{"formula": "CF2 adsorbed on Rh(211)", "xc": "rev-vdW-DF2", "shortest adsorbate-to-substrate C–Rh bond distance [Å]": 2.03, "r_max(F–C), adsorbate-internal bonds [Å]": 1.36}
{"formula": "cyclo[CH2CH2CHCHCH]* on Al/Rh-terminated RhAl(110)", "xc": "rev-vdW-DF2", "shortest adsorbate-to-substrate C–Rh bond distance [Å]": 2.20, "longest intra-adsorbate C-C bond length [Å]": 1.56}